Simulation summary

We ran DFT-HSE06 on ZrAlC2 (P4/mmm) and found that its B0 is 191 GPa.